DFT results

HgZnSeTe (space group Pmn21), (100) surface, 8.5 Å film by r2SCAN+SOC -> ionization energy 5.4 eV
rhombohedral LiScC₂O₆ (space group R3̄), neutral C self-interstitial (Cᵢ), 30-atom host supercell, chemical potentials taken from the elemental phases by MACE-MPA-0 (machine-learned potential) -> ΔEf 3.7 eV
Fe4Pd4Ni5, (100) film, about 9 Å thick (on the ordered crystal's own axes), with Pt for the outermost Fe by DFT-r2SCAN -> electron work function 5.0 eV
tetragonal TaNbPd (space group P4/nmm), neutral Nb on the Ta site (Nb_Ta), 24-atom host supercell by DFT-r2SCAN -> D(E) averaged from about 0.4 eV below to about 0.4 eV above EF 0.740 states/eV per atom
tetragonal TiTaIr₂ (space group P4/mmm), Mo at the Ta position (Mo_Ta), on 1 of 8 sublattice sites by DFT-r2SCAN -> D(E) averaged from about 0.4 eV below to about 0.4 eV above EF 0.586 states/eV per atom
trigonal BaSrPd₂P₂ (space group P3̄m1) by DFT-r2SCAN -> formation energy per atom -1.1 eV per atom
Sn3Si2 (space group Imma), neutral Si vacancy (site 1 of 2), 30-atom cell, Sn-rich by DFT-PBEsol (remark: doubtful: a label or description may not fit the structure that was computed) -> ΔEf 0.7 eV
rhombohedral MgMn₂SnO₆ (space group R3) by DFT (LDA) -> maximum local spin moment 4.433 Bohr magnetons
LaY₄Au₅, film with its surfaces parallel to the (110) planes, ca. 10 Å thick, outermost gold exchanged for copper by DFT-PBEsol -> electron work function 3.1 eV
monoclinic BaSrAg₂Au₂Sn₂Se₈ (space group P2) by DFT (LDA) (remark: doubtful: it includes the strain energy of another functional's geometry) -> formation energy per atom -0.6 eV per atom
beta-Nb₂C by DFT-r2SCAN -> mean atomic volume 14 Å^3/atom
Mg2RuGa3 (space group R-3m), Zn substituting for Ga, 1 in 12 by DFT-r2SCAN -> substitutional energy 0.0 eV
(311) cubic VRh₃ surface (space group Pm3̄m), 6.8 Å slab by DFT-r2SCAN -> mean nearest-neighbour distance 2.415 Å, height difference between the highest and lowest nuclei in the film 5.421 Å, shortest interatomic distance 2.258 Å
monoclinic Hf₂VSe₃Te₃ (space group Cm), 2D form, thickness 1 layer by rVV10 (remark: doubtful) -> electron work function 5.3 eV
hexagonal Mg₁₅Mn (space group P6̄m2), Au at the Mg position (Au_Mg) (site 2 of 5), on 1 of 30 sublattice sites by DFT-r2SCAN -> lattice constant a 6.292 Å, c-axis lattice parameter 10.04 Å, avg. dopant–NN distance (12 neighbors) 3.062 Å, atomic volume change ΔΩ/Ω0 -2.288 %
orthorhombic In₃Se₂ (space group Fdd2) by PET-MAD-S 1.6 (machine-learned potential) -> formation energy per atom -0.4 eV per atom
rutile-type IrO₂ by DFT-r2SCAN -> bulk modulus K 299 GPa
tetragonal HfZn₈ (space group I4/mmm) by DFT-PBEsol -> calculated band gap Eg 0.0 eV
Nb2Pd (space group P4/nmm), Cu substituting for Pd, 1 in 8 by DFT-r2SCAN -> substitutional energy 0.7 eV
InAl2BN4 (space group P-42m), neutral Al vacancy, 64-atom cell by DFT (LDA) -> calculated largest Eg near the Fermi energy 1.620 eV, calculated E_gap (HOMO-LUMO) 0.000 eV
(112̄0) rhombohedral BaPdNiGa surface (space group R3m), 8.6 Å slab by MACE-MPA-0 (machine-learned potential) -> surface energy γ 0.8 J/m^2
La2ScPt4Ga3 (space group P-4m2), neutral Pt vacancy (site 2 of 3), 30-atom cell, from the pure elements by BEEF-vdW (remark: doubtful: it includes the strain energy of another functional's geometry) -> ΔEf 1.6 eV
tetragonal BaAuIn₂Ge (space group I4mm) by optB88-vdW (remark: doubtful: it includes the strain energy of another functional's geometry) -> formation energy per atom -0.5 eV per atom
monoclinic Ba₂ThAg₂Se₅ (space group C2/m) by DFT-r2SCAN -> calculated lowest direct bandgap 1.654 eV
Hf2CSe (space group P63/mmc), (11-20) surface, 8.5 Å film by HSEsol -> calculated band gap Eg 0.0 eV
Mo3SnS6Se2 (space group P3m1), Al substituting for Sn, 1 in 4 by MACE-MPA-0 (machine-learned potential) (remark: doubtful: it includes the strain energy of another functional's geometry) -> substitutional energy -2.4 eV
tetragonal RuSn₂ (space group I4/mcm), Ca at the Sn position (Ca_Sn), on 1 of 16 sublattice sites by r2SCAN+SOC (remark: doubtful: it includes the strain energy of another functional's geometry) -> substitutional energy -0.7 eV
BaSr₂FeO₅, film with its surfaces parallel to the (010) planes, thickness: approx. 12 Å, indexing: ordered cell, substitution: Se for outermost O by DFT-PBEsol -> total magnetic moment per atom 0.4 Bohr magnetons per atom
Zr6FeAl2 (space group P-62m), neutral Al-on-Zr antisite (14-fold site), 27-atom cell by HSE12s -> D(E) averaged from about 0.4 eV below to about 0.4 eV above EF 0.781 states/eV per atom
Ru2AgCu3 (space group Amm2) by DFT-r2SCAN -> D(E) averaged from about 0.2 eV below to about 0.2 eV above EF 1.066 states/eV per atom
(100) tetragonal PdZrSb₂ surface (space group P4/nmm), 4.2 Å slab by DFT-r2SCAN -> D(E) averaged from about 0.2 eV below to about 0.2 eV above EF 0.206 states/eV per atom
rhombohedral ordered SnS₀.₅Se₀.₅ (space group R3m) by vdW-DF-cx -> calculated largest Eg near the Fermi energy 0.338 eV, calculated E_gap (HOMO-LUMO) 0.338 eV